Simulation summary

DFT-r2SCAN run on La2Pd4AgAs3 in P-4m2, no. 115 finished: calculated band gap = 0.0 eV
DFT-r2SCAN run on Co8Pd in I4/mmm, no. 139 finished: calculated band gap = 0.0 eV
GW (G0W0 from r2SCAN) run on SbO(PO4) in C2/c, no. 15 finished: calculated band gap = 6.0 eV
DFT-HSE06 run on NiMn2Cl6 in C2/m, no. 12 finished: calculated band gap = 3.7 eV
DFT-HSE06 run on Ag2RuBr4F2 in C2/m finished: calculated band gap = 2.1 eV
DFT-r2SCAN run on TiIr3Ga2 in P4/mmm finished: calculated band gap = 0.0 eV
DFT-HSE06 run on C6H11Cl3O2 in P21 finished: calculated band gap = 7.2 eV
DFT-HSE06 run on PbMg3Cl8 in R-3m, no. 166 finished: calculated band gap = 4.8 eV